Calculated properties

Formula; Space group; Case; Method; Remark; Result
Co4FeGa5; P4/mmm, No. 123; -; r²SCAN; -; "shear modulus 87 GPa; Young's modulus E 221 GPa"
CdCu2GeS2Te2; C2, No. 5; -; HSE; -; calculated electronic band gap 1.04 eV
OZn2Zr4; Fd-3m, No. 227; (111) surface; r²SCAN; -; non-dissociative H2 adsorption energy with the r2SCAN functional -0.49 eV
K2SrTa2O7; I4/mmm; -; r²SCAN; -; "volumetric mass density 6.16 g/cm³; decomposition energy ΔEd (compound minus competing phases) -44 meV/atom; atomisation energy per atom 6.28 eV per atom"
Y3Si6N11; P4bm; neutral N vacancy, N-rich; r²SCAN; -; formation energy E_f 4.94 eV
Ag2Ga5Mg4; P2/m, No. 10; (30-1) surface; r²SCAN; -; WF 4.13 eV
PuNi3-type Ir3Y; -; (0001) surface; RPBE; -; DFT-RPBE adsorption energy E_ads of N -0.54 eV
DyTl3; Pm-3m, No. 221; -; r²SCAN; -; "shear modulus 19 GPa; Young's modulus E 52 GPa"
Hf9S17; P3m1, No. 156; -; r²SCAN; -; E_form -1.71 eV per atom
As7Cu20GeO40; P1, No. 1; -; r²SCAN+U; -; "shear modulus 46 GPa; Young's modulus E 118 GPa"
BCrNi2O5; Pbam, No. 55; -; a search for hops corrected in HSE06 (with a learned potential, which alone relaxed some or all structures); here with no correction for the supercell's size; Em (Cu_i, lowest-barrier path, HSE06) 0.302 eV
G-lanthanum pyrosilicate; -; -; r²SCAN+rVV10; -; "shear modulus 44 GPa; Young's modulus E 114 GPa"
MnNi5; Cmmm, No. 65; -; r²SCAN; -; total magnetic moment per atom 1.17 Bohr magnetons per atom
B4NiRh4Y2; Fmmm, No. 69; (010) surface, no spin; r²SCAN; -; surface formation energy 1.86 J/m²
FeSi2Zr2; C2/m, No. 12; -; r²SCAN; -; E_form -0.80 eV per atom
GaAl3N4; Pm; Cu on Al's site; the study of a defect (r²SCAN, along one configuration coordinate); -; "defect emission linewidth (FWHM) at room temperature 0.50 eV; defect electron-phonon coupling strength (Huang-Rhys S) 6.2"